{"compound": "anticotunnite Mg2Si", "system": "under 4 GPa pressure", "method": "r²SCAN", "distance from Si to its farthest first-shell neighbor [Å]": 2.997, "volumetric strain [%]": -5.718}
{"compound": "TaSi3C4", "space_group": "Amm2, no. 38", "system": "under 3 GPa pressure", "method": "r²SCAN", "distance from Si to its farthest first-shell neighbor [Å]": 1.951, "volumetric strain [%]": -1.379}
{"compound": "Ba3Ge2Si2", "space_group": "Immm, no. 71", "system": "under 4.5 GPa pressure", "method": "r²SCAN", "distance from Si to its farthest first-shell neighbor [Å]": 2.426, "volumetric strain [%]": -8.613}
{"compound": "Ge6Si5C3", "space_group": "Cm", "system": "-2% uniaxial strain along [001]", "method": "r²SCAN", "distance from Si to its farthest first-shell neighbor [Å]": 2.340, "mean strain normal to the load axis [%]": 0.548}
{"compound": "Sn2Si4GeC", "space_group": "Pm", "system": "at 4.5 GPa", "method": "r²SCAN", "distance from Si to its farthest first-shell neighbor [Å]": 2.586, "volumetric strain [%]": -4.789}
{"compound": "ordered Ge5Sn1.5Si0.5C", "space_group": "Cm, no. 8", "system": "[010] axis strained uniaxially by +1.2%", "method": "r²SCAN", "distance from Si to its farthest first-shell neighbor [Å]": 2.026, "mean strain normal to the load axis [%]": -0.272}
{"compound": "ordered Ge1.5Si1.5C", "space_group": "Pmm2, no. 25", "method": "r²SCAN", "distance from Si to its farthest first-shell neighbor [Å]": 2.317}
{"compound": "Zr2TiPt4Si4", "space_group": "Immm, no. 71", "system": "[010] axis strained uniaxially by +2.4%", "method": "r²SCAN", "distance from Si to its farthest first-shell neighbor [Å]": 2.970, "mean strain normal to the load axis [%]": -0.662}
{"compound": "RuCo2GeSi2", "space_group": "Amm2, no. 38", "system": "[001] axis strained uniaxially by -1%", "method": "GGA-PBEsol", "distance from Si to its farthest first-shell neighbor [Å]": 2.876, "mean strain normal to the load axis [%]": 0.374}
{"compound": "coesite (SiO2)", "space_group": "C2/c, no. 15", "system": "biaxial ε∥ = -2%, (100) plane", "method": "r²SCAN", "distance from Si to its farthest first-shell neighbor [Å]": 1.619, "out-of-plane strain normal to (100) [%]": 1.063}
{"compound": "Sr2Si3", "space_group": "Cmcm", "system": "+2.4% biaxial strain in the (001) plane", "method": "r²SCAN", "distance from Si to its farthest first-shell neighbor [Å]": 2.441, "out-of-plane strain normal to (001) [%]": -1.259}
{"compound": "LaRu2Si", "space_group": "Cmcm, no. 63", "system": "under 16 GPa pressure", "method": "r²SCAN", "distance from Si to its farthest first-shell neighbor [Å]": 2.384, "volumetric strain [%]": -8.930}
{"compound": "PbSi5", "space_group": "Fmm2, no. 42", "method": "r²SCAN", "distance from Si to its farthest first-shell neighbor [Å]": 2.611}
{"compound": "Ag2ZnSiS4", "space_group": "Pc, no. 7", "system": "[001] axis strained uniaxially by +1%", "method": "HSE", "distance from Si to its farthest first-shell neighbor [Å]": 2.135, "mean strain normal to the load axis [%]": -0.332}
{"compound": "SiI3At", "space_group": "Pmn21", "method": "HSE06+D3", "distance from Si to its farthest first-shell neighbor [Å]": 2.523}
{"compound": "TiCoRhSi", "space_group": "Cmmm, no. 65", "system": "under 2.5 GPa pressure", "method": "r²SCAN", "distance from Si to its farthest first-shell neighbor [Å]": 2.883, "volumetric strain [%]": -1.054}
{"compound": "HfNbCoSi2", "space_group": "C2/m, no. 12", "system": "biaxial ε∥ = -1.5%, (010) plane", "method": "r²SCAN", "distance from Si to its farthest first-shell neighbor [Å]": 2.815, "out-of-plane strain normal to (010) [%]": 1.428}
{"compound": "ScInSi2O7", "space_group": "Imma, no. 74", "system": "biaxial ε∥ = -1%, (001) plane", "method": "r²SCAN", "distance from Si to its farthest first-shell neighbor [Å]": 1.792, "out-of-plane strain normal to (001) [%]": 0.604}
{"compound": "CuAg3Si2Se6", "space_group": "P1", "system": "at 4 GPa", "method": "GGA-PBEsol", "distance from Si to its farthest first-shell neighbor [Å]": 2.394, "volumetric strain [%]": -9.392}
{"compound": "Sn4GeSi3", "space_group": "Cm", "system": "+1.6% biaxial strain in the (001) plane", "method": "r²SCAN", "distance from Si to its farthest first-shell neighbor [Å]": 2.698, "out-of-plane strain normal to (001) [%]": -1.139}
{"compound": "Y6PbGe3Si4", "space_group": "P1, no. 1", "system": "biaxial ε∥ = -3%, (001) plane", "method": "r²SCAN", "distance from Si to its farthest first-shell neighbor [Å]": 2.399, "out-of-plane strain normal to (001) [%]": 2.312}
{"compound": "ZrNbSiGe", "space_group": "Pmmm, no. 47", "system": "biaxial ε∥ = -0.5%, (100) plane", "method": "r²SCAN", "distance from Si to its farthest first-shell neighbor [Å]": 2.681, "out-of-plane strain normal to (100) [%]": 0.430}
{"compound": "orthorhombic BeSiN2", "space_group": "Pna21, no. 33", "system": "biaxial ε∥ = -1.5%, (010) plane", "method": "HSE", "distance from Si to its farthest first-shell neighbor [Å]": 1.734, "out-of-plane strain normal to (010) [%]": 0.703}
{"compound": "Si5Ge4Sn", "space_group": "Imm2", "method": "HSE", "distance from Si to its farthest first-shell neighbor [Å]": 2.546}